Computed values

Q: What does r²SCAN with half a core hole give for an O atom (of a hydroxyl; neighbours Zn at 2.02 Å (which has 4 O), In at 2.13 Å (5 O), In at 2.52 Å (6 O); H at 1.014 Å; 1.01 Å from the defect) at interstitial H (charge +1; as a hydroxyl; nearest metals Zn at 2.5 Å, In at 2.5 Å, Ga at 2.6 Å, Zn at 2.7 Å and Zn at 3.0 Å) in amorphous 5:1:6 indium-gallium-zinc oxide (smeared by 1 eV, energy axis anchored to the peak position measured for ZnO) (remark: not checked against measurements; a learned potential made the glass; includes a lasting rearrangement of the glass)?
A: The peak cross-section of the O K-edge absorption (1st of 3 peaks) is 0.63 Mb, the peak cross-section of the O K-edge absorption (2nd of 3 peaks) is 0.58 Mb and the peak cross-section of the O K-edge absorption (3rd of 3 peaks) is 1.37 Mb.

Q: What does PBE0-D3(BJ) give for the gas-phase reaction SiMeCl3 + NH3 → SiMeCl2(NH2) + HCl?
A: The reaction enthalpy at 298 K is 28.7 kJ/mol and the reaction entropy at 298 K and 1 bar is 13 J/(mol K).

Task: estimate the PBEsol (partly with r²SCAN force constants) + T-matrix and Boltzmann transport result for Ta on Ga's site in α-Ga2O3 (R-3c) (charge +2, no free-carrier scattering, 1e20 defects/cm³) (remark: the same calculation in r2SCAN missed its lab check on dopants that give free carriers; the defect's scattering is probably a little low).
Answer: mean phonon-defect scattering rate from the force-constant change alone (1.5 THz) 1.5 ns⁻¹, mean phonon-defect scattering rate from the force-constant change alone (2 THz) 6.2 ns⁻¹, mean phonon-defect scattering rate from the force-constant change alone (3 THz) 78 ns⁻¹, mean phonon-defect scattering rate from the force-constant change alone (4 THz) 81 ns⁻¹, mean phonon-defect scattering rate from the force-constant change alone (6 THz) 78 ns⁻¹ and mean phonon-defect scattering rate from the force-constant change alone (8 THz) 130 ns⁻¹

Q: What does r²SCAN+rVV10 give for the reaction O-H* + Ru(cymene)(chd) → O-Ru(cymene)(chd·H)* (Ru(cymene)(chd) = (1,3-cyclohexadiene)(p-cymene)ruthenium) on model native oxide of Cu: Cu₂O(100), bridging OH coverage 5.6 per nm² (1.43 nm² of surface per supercell) (remark: not checked against measurements)?
A: The reaction energy (from the separated reactants to the adsorbed products) is -0.66 eV.

Task: estimate the DFT (PBEsol) result for carbon at the coincidence-lattice interface between the (001) faces of Mo and TiN (A = 0.79 nm² per solute, coincidence lattice of 8:9 surface meshes, azimuthal rotation 45°, TiN strained by -0.7% and -0.7%) (remark: not checked against measurements; an idealized interface, with no sites tried inside the TiN).
Answer: segregation energy from an interstitial site in bulk Mo (negative if bound) (most stable site) -2.29 eV

Q: What does B3LYP-D4/C-PCM give for the intermediate in the aqueous cleavage of the In-N bond of [In(OH)3-NH2]⁻ (a cluster model of InN in an alkali) by HF (3 further explicit waters, etchant at 1 mol/L, a path on which the metal first binds the new group; at this point: with the bond whole and a new group other than water on the metal)?
A: The In-N distance (bond to the leaving group) is 2.310 Å, the In-F distance (new bond) is 2.151 Å and the angle between the new bond and the bond to the leaving group is 175 degrees.

Q: What does DFT (r2SCAN) give for Sn substituting for Ta in amorphous Ta₂N (mean across local environments, one per site) (remark: not checked against measurements; a learned potential made the glass)?
A: The substitution energy (against bulk Sn and bulk Ta) is 2.27 eV.

Task: estimate the ωB97M-V/SMD//B3LYP-D4 result for the third intermediate in the aqueous cleavage of the Si-O bond of Si(OH)F2-OSi(OH)3 (a cluster model of SiO2) by acid hydrolysis with H3O⁺ (3 further explicit waters, etchant at 1 mol/L, associative path; at this point: adduct).
Answer: Si-O Wiberg bond order (bond to the leaving group) 0.39, intrinsic atomic orbital charge on the central Si 1.99 e and intrinsic atomic orbital charge on the leaving O -0.88 e

Task: estimate the HISS result for an interstitial Ir atom (Irᵢ) in sapphire (alumina) (total magnetic moment 0 μB for q = +3 and 1 μB for q = +2, metastable configuration at q = +3) (remark: the same atoms are lower as another defect; the carrier changes its orbital on the way; such barriers missed their lab check, and real ones can be far lower).
Answer: Marcus capture barrier (electron capture at charge +3) 0.80 eV, classical capture barrier from the configuration-coordinate curves (hole capture at charge +2) 1.18 eV and Marcus capture barrier (hole capture at charge +2) 0.95 eV

Q: What does r²SCAN with semicore states give for an O atom (bonded to 4 Zn at 1.95 to 2.04 Å) (the lower in coupling of 2 such) in amorphous In-Zn-O with In:Zn = 1:5 (pristine structure from quench run 1) (remark: such values missed their lab check; a learned potential made the glass)?
A: The quadrupole coupling C_Q of ¹⁷O is -2.12 MHz.

Task: estimate the r²SCAN ΔSCF result for W on a lattice site (W_C) in cubic diamond (carbon) (charge +2, atom: C with 3 C at 1.47 to 1.63 Å and 1 W at 1.82 Å, 1.8 Å from the defect) (remark: such values missed their lab check).
Answer: core-level C 1s binding-energy shift (relative to the perfect crystal) 1.10 eV, initial-state part of the C 1s shift (relative to the perfect crystal) 1.52 eV and final-state (screening) part of the C 1s shift (relative to the perfect crystal) -0.42 eV

Task: estimate the r²SCAN with semicore states result for an In atom (bonded to 6 O at 2.11 to 2.32 Å) in amorphous 10:1:1 indium-gallium-zinc oxide (pristine structure from quench run 2) (remark: such values missed their lab check, which had only other elements; a learned potential made the glass; the sign means little, as η is near 1).
Answer: quadrupole coupling C_Q of ¹¹⁵In -171 MHz

Q: What does r²SCAN-D4//ωB97X-D3(BJ) give for the MoF₄⁻ + NH₂ channel of dissociative attachment to MoF₄(NH₂) in the gas phase (remark: not checked against measurements)?
A: The thermochemical threshold energy at 0 K is 0.92 eV.

Q: What does DFT (r2SCAN) give for Si on the Mo site at the coincidence interface between tetragonal MoSi₂(110) and Ta-terminated TaN(0001) in the WC structure (antisite on the Mo sublattice at 1.0 Å from the interfacial plane, 0.71 nm² per antisite, 4:9 supercell matching, rotation 0.1°, in-plane strain in TaN of 2.8% and 2.5%) (remark: not checked against measurements; an idealized interface, with no sites tried inside the TaN)?
A: The segregation energy from a substitutional site in bulk MoSi2 (negative if bound) is -2.40 eV.

Q: What does HSE06 on r²SCAN+rVV10 geometries give for non-polar orthorhombic HfO₂ (space group Pbcn) doped with 18.8 cat.% In and charge-balanced by oxygen vacancies on 4.69% of oxygen sites (fully relaxed, single Hf₂₆In₆O₆₁ SQS) (remark: not checked against measurements)?
A: The energy relative to the polar Pca21 phase is 43.8 meV per formula unit.

Task: estimate the r²SCAN+rVV10 result for pyridine adsorbed on α-quartz SiO2(0001) with 9.7 geminal silanols per nm² (coverage 0.70 per nm², intact).
Answer: shortest hydrogen bond (O-H···N, from the surface's H to the acceptor) 1.60 Å